r²SCAN run on ordered Na0.25Li0.75Cl (Imm2) finished: mean nearest-neighbour (NN) distance of sodium for a coordination number of 5 = 2.645 Å
r²SCAN run on Rb2Na3LiH6 (C2) finished: mean nearest-neighbour (NN) distance of sodium for a coordination number of 5 = 2.302 Å, mean nearest-neighbour (NN) distance of lithium for a coordination number of 5 = 2.141 Å